First-principles data

rhombohedral Ba3FeNiO6 [R-3c] / PBE+U / cell parameter a: 10.20 Å / cell parameter along the c axis: 11.05 Å
Ge4SeS3 [R3m] / DFT-PBE / cell parameter a: 7.697 Å / cell parameter along the c axis: 10.15 Å / density ρ: 4.454 g/cm3 / average nearest-neighbor distance ⟨d_NN⟩: 2.556 Å
CaCl2 [P42/mnm] / DFT-r2SCAN / calculated smallest direct gap: 5.946 eV; vs experimental value: CaCl2 (Pnnm): band gap 10.5 eV (single crystal, XPS and quantum yield)
trigonal ordered Ge0.75Si1.25C [P3m1], at 3 GPa / DFT-PBE (remark: doubtful: the k-mesh, or the interpolation on it, may be too coarse) / relative volume variation: -3.059 %